crystal & symmetry & system & method & remark & result \\
\hline
Ti2NbPd8 (001) surface & No. 12 & t_film = 12.0 Å & mBEEF & doubtful: it includes the strain energy of another functional's geometry & surface energy 1.71 J/m² \\
CaY2HfP4 & P2/m & neutral Hf-on-Y antisite (site 1 of 2), 32-atom cell & MVS & - & density of states within about 0.4 eV of the Fermi level 0.116 states/eV per atom \\
HfTi5N6 & P4/mmm & S substituting for N (site 3 of 4), 1 in 24 & r2SCAN & - & substitution energy 2.59 eV \\
MgCu2SbS4 & No. 121 & neutral Cu vacancy (V_{Cu}), supercell size: 32 atoms & v2-sregTM & - & density of states within about 0.4 eV of the Fermi level 0.314 states/eV per atom \\
Cu4As & No. 87 & - & r2SCAN & - & volume 12.5 Å³ per atom \\
Mg2ScWO6 & No. 146 & Sr dopant on a Mg site (Sr_{Mg}) (site 2 of 2), 1 out of 8 & r2SCAN-L & doubtful: it includes the strain energy of another functional's geometry & substitution energy 0.57 eV \\
SnGe7Si4 & No. 6 & - & WC & - & calculated gap between filled and empty levels 0.000 eV \\
LiCaBi (100) surface & No. 62 & t_film = 3.8 Å & HSE06 & - & mean distance to the nearest neighbour 2.889 Å; distance between the film's outermost nuclei 2.657 Å; shortest distance between two atoms 2.799 Å \\